Crystal & Space group & System & Functional & Remark & Result \\
\hline
ZrW₂O₈ & C2/c & - & PBEsol & - & photon energy at which the absorption coefficient reaches 10 μm⁻¹ 3.458 eV; reflectance R at λ = 589 nm 19.85 %; RI at 589 nm 2.607; imaginary refractive index (589 nm) 0.000; RI at 193 nm 1.913; imaginary refractive index (193 nm) 1.282 \\
SnSiGe2 & Pmc21 & neutral Ge vacancy (site 1 of 2), 32-atom cell, from the pure elements & optPBE-vdW & doubtful: it includes the strain energy of another functional's geometry & ΔEf 1.45 eV \\
TiTa₂Si₂ & P4/mbm & - & PET-OMat-S (machine-learned potential) & - & modulus of rigidity (Hill average) 116.8 GPa; aggregate Young's modulus Y (VRH) 289.9 GPa; elastic stiffness coefficient c11 329.1 GPa; elastic stiffness coefficient c12 101.4 GPa; elastic stiffness coefficient c13 128.2 GPa; elastic stiffness coefficient c33 309.1 GPa \\
Sc2TiZn3 & P4/mmm & (110) surface, 9.1 Å film & HSEsol & - & work function φ 4.00 eV \\
Ta₂Co₃Si & P6₃/mmc & (101̄0)-oriented surface, 8.3 Å film & PBEsol & - & work function φ 4.60 eV \\
Cu₄TeSe₅ & Pmmn & neutral Se vacancy defect (next to 4 Cu), 40-atom cell, from the pure elements & r2SCAN & - & ΔEf 0.80 eV \\
YFBr2 & - & neutral F vacancy in a sheet, 36-atom cell & PBEsol & - & net spin magnetisation per cell 1 μ_B; maximum local spin moment 0.072 μ_B \\
CaZnGa₃ & - & slab cut parallel to the (100) plane, about 8 Å thick, with Eu for the outermost Ca & HSE06 & - & total magnetic moment per atom 0.74 Bohr magnetons per atom \\
CoPbO₆At & P312 & - & r2SCAN & - & CBM effective mass 0.86 m0 \\
PtCu₆ & R3̄m & (101̄1)-oriented surface, 6.9 Å film & r2SCAN & - & N(E) within ~0.2 eV of EF 0.309 states/eV per atom \\
BiSb₃Se₆ & P2₁/m & - & MACE-MPA-0 (machine-learned potential) & - & frequency of the lowest Γ-point optical mode (negative values denote imaginary frequencies) 17.57 cm-1 \\
InGa₃ & I4/mmm & (100)-oriented surface, 10.2 Å film & r2SCAN & - & surface energy 0.53 J m-2 \\
MgMnSn & P4/nmm & Cd substituting for Mg, 1 in 8 & HSEsol & - & N(E) within ~0.4 eV of EF 0.279 states/eV per atom; spin polarisation in the vicinity of the Fermi level -19.31 %; net spin magnetisation per cell 33.38 μ_B; maximum local spin moment 4.340 μ_B \\
Nb₄B₂SnAs & P6̄m2 & vanadium-on-Nb substitution (site 1 of 2), 1 in 16 & r2SCAN & - & N(E) within ~0.4 eV of EF 0.349 states/eV per atom \\
HfIrGe & Pnma & neutral Ir vacancy, 24-atom cell, from the pure elements & PBEsol & - & ΔEf 2.02 eV \\
WAlO₄ & P2₁/c & (001)-oriented surface, 10.0 Å film & HISS & doubtful & theoretical minimum direct band gap 0.307 eV \\
V₂Mo₃Cr₄ & P3̄m1 & (101̄0)-oriented surface, 10.9 Å film & PET-OMat-S (machine-learned potential) & - & surface energy 3.09 J m-2 \\
4Hb-TaS₂ & P6₃/mmc & vanadium-on-Ta substitution (site 1 of 2), 1 in 12 & PBEsol & doubtful & net spin magnetisation per cell 1.668 μ_B \\
BSeS & P1̄ & - & r2SCAN & - & hole effective mass (harmonic mean over directions) 0.899 m0 \\
Hf₆NiSe₂ & P6̄2m & - & PBEsol & without LO-TO splitting & top zone-centre optical mode 225 cm-1 \\
Ni4Cu4Zn & I4/mmm & (001) surface, 3.6 Å film & HSE06 & doubtful: it includes the strain energy of another functional's geometry & surface energy 1.76 J m-2 \\
Ba2LaFe3O9 & P-3m1 & - & PBEsol & - & N(E) within ~0.4 eV of EF 0.329 states/eV per atom; spin polarisation in the vicinity of the Fermi level -45.60 %; maximum local spin moment 2.739 μ_B \\
Rb₂FeSe₂O₆ & R3̄m & neutral Se vacancy defect, 44-atom cell, from the pure elements & vdW-DF-cx & doubtful: it includes the strain energy of another functional's geometry & ΔEf -0.26 eV \\
PtPd₄Cu₄ & I4/mmm & (110)-oriented surface, 11.4 Å film & HSE06 & - & theoretical energy band gap 0.00 eV \\